{"formula": "Fe3Co", "sg": "Cmmm", "case": "(010)-oriented surface, 5.9 Å film", "xc": "PBEsol", "net magnetic moment [μB/atom]": 2.37}
{"formula": "PdNi4", "sg": "R-3m", "case": "(10-11)-oriented surface, 8.8 Å film", "xc": "PBEsol", "net magnetic moment [μB/atom]": 0.61}
{"formula": "marcasite chromium diantimonide", "case": "(010)-oriented surface, 13.5 Å film", "xc": "PBEsol", "net magnetic moment [μB/atom]": 0.93}
{"formula": "MgCoO2", "sg": "Pmn21", "case": "(100)-oriented surface, 9.8 Å film", "xc": "PBE0", "remark": "not the ground state", "net magnetic moment [μB/atom]": 0.75}
{"formula": "orthorhombic chromium arsenide", "case": "(100)-oriented surface, 5.6 Å film", "xc": "r2SCAN", "remark": "doubtful: the cells may differ in a second way, such as a distortion that only some of them made, so their differences needn't come from the stated change", "net magnetic moment [μB/atom]": 1.50}
{"formula": "Co3Au", "sg": "Pm-3m", "xc": "LAK", "net magnetic moment [μB/atom]": 1.44}
{"formula": "Mn2ZnAl", "sg": "P4/mmm", "case": "(110) surface, 3.8 Å film", "xc": "PBEsol", "net magnetic moment [μB/atom]": 1.68}
{"formula": "CoPdNi", "sg": "P3m1", "case": "(11-20) surface, 6.6 Å film", "xc": "r2SCAN", "net magnetic moment [μB/atom]": 1.05}